Calculated properties

Compound	Theory	Remark	Result	experiment
P-3m1 Ni2In3(01-11) on F-43m YNiBi(110)	r²SCAN+rVV10	this method failed a lab check: work of separation	interface separation energy 1.77 J/m2	-
P-3m1 SiTe2(0001) on R-3c CaCO3(0001)	r²SCAN+rVV10	-	shortest interatomic distance across the interface 3.00 Å; interface dipole (ID) 0.148 eV	-
2D heterostructure ZrNI/WSe₂	r²SCAN+rVV10 with HSE06 band edges	this method failed a lab check: barrier for holes	valence band discontinuity ΔEv (positive if higher in WSe₂) 0.154 eV	-
Li/CdTe (001) Schottky contact	DFT (r2SCAN)	-	interface energy E_int -3.09 J/m2	-
P-3m1 ZrS2(0001) on I4/mcm SrS2(100)	r²SCAN+rVV10 with HSE06 band edges	-	valence band discontinuity ΔEv (positive if higher in ZrS₂) -1.29 eV; conduction band discontinuity ΔEc (positive if higher in ZrS₂) -2.00 eV	-
amorphous Si0.6Al0.4O1.8 on GaN	dielectric-dependent PBE0	a learned potential made the glass	computed dielectric film band gap (Eg) 8.71 eV	-
monoclinic TaAs₂ (201̄)/tetragonal Ba₂HfS₄ (001) junction	r²SCAN+rVV10	this method failed a lab check: work of separation	interface separation energy 0.626 J/m2	-
LuTi/a-ZrO₂ interface	DFT (r2SCAN)	a learned potential made the glass	electrode work function (WF) after interface cleavage 3.24 eV; work of separation with slabs frozen at the interface geometry 4.47 J/m2	-
2D heterostructure PtSSe/WS₂	HSE06 with r²SCAN's spin-orbit shift	-	computed energy gap of WS₂ 2.04 eV; computed energy gap of PtSSe 2.11 eV	-
MgCu2-type YPt₂ (110)/B3 AlSb (110) stack	r²SCAN+rVV10 with HSE06 band edges	this method failed a lab check: a barrier's change between two metals on one substrate	n-type Schottky barrier 1.01 eV; p-type Schottky barrier 0.542 eV	-
orthorhombic Cu₂GeTe₃ (010)/α-Ge₃N₄ (101̄0) junction	r²SCAN+rVV10	this method failed a lab check: work of separation	interface separation energy 1.41 J/m2	-
rhombohedral KTbS₂ (0001)/tetragonal YPO₄ (100) junction	r²SCAN+rVV10	-	interface separation energy 0.208 J/m2; shortest interatomic distance across the interface 2.85 Å; interface dipole (ID) -0.516 eV	-
tetragonal Sn (110)/orthorhombic AgCuS (010) junction	r²SCAN+rVV10	this method failed a lab check: work of separation	interface separation energy 0.872 J/m2	-
L12 ThRh₃ (100)/tetragonal Sr₂Nb₅O₉ (001) junction	r²SCAN+rVV10	-	interface separation energy 2.71 J/m2; shortest interatomic distance across the interface 2.50 Å; ΔΦ (ThRh₃ relative to Sr₂Nb₅O₉) 0.611 eV	-
tetragonal Sr₂TiO₄ (110) on top of orthorhombic Ba₂ZnSb₂ (010)	r²SCAN+rVV10 with HSE06 band edges	-	valence band discontinuity ΔEv (positive if higher in Sr₂TiO₄) -3.32 eV; conduction band discontinuity ΔEc (positive if higher in Sr₂TiO₄) -0.396 eV	-
SiC (110) (F4̄3m) on top of t-ZrO₂ (100)	r²SCAN+rVV10 with HSE06 band edges	-	valence band discontinuity ΔEv (positive if higher in SiC) 2.50 eV; conduction band discontinuity ΔEc (positive if higher in SiC) -0.970 eV	the interface of ZrO2 with SiC (4H): conduction band offset 1.6 eV (ZrO2's edge is the higher)